crystal; functional; Si-F bond length in the first product (bond formed by the reaction) [Å]; first-product Mayer bond order for the newly created Si–F bond; first product's Hirshfeld charge on silicon [e]; H–Cl internuclear separation for the new bond in the second-listed product [Å]; Mayer bond order (MBO) of the newly formed H–Cl bond in the second product
the gas-phase protolysis SiCl3F + HF → SiCl2F2 + HCl; ωB97X-D3(BJ); 1.58; 1.19; 0.50; 1.28; 0.99